Ti2Ni in Fd-3m, No. 227, vanadium atom occupying a titanium lattice site (6-fold site), 1 in 16 by DFT (PBEsol) => substitutional energy 0.25 eV
MgSc2Fe (110) in P4/mmm, No. 123, 8.8 Å film by HSE06 hybrid DFT (remark: doubtful: it includes the strain energy of another functional's geometry) => surface energy σ 1.73 J/m2